[HSE06+D3] ScSb5Se3Te6 in Cm, no. 8: average spacing between adjacent layers = 10.13 Å
[PBEsol+DMFT] BaRhTeO6, (11-20) film, about 8 Å thick (on the ordered crystal's own axes): largest long-lived d-shell local moment in the paramagnetic state = 0.480 μ_B, largest instantaneous d-electron local moment = 1.331 μ_B
[PET-OMAD-S (machine-learned potential)] Ba5La3S8 in R-3m, no. 166, point defect Sr_Ba (site 2 of 3), site fraction 1/10: substitutional energy = -0.36 eV
[HSE03] MgRuO4, slab model of the (001) surface, ~8 Å thick ({101} of the parent tetragonal lattice), outermost O replaced by S (remark: doubtful: the cells may be in different spin or electronic states, so their differences needn't come from the stated change): net spin moment = 0.33 μ_B/atom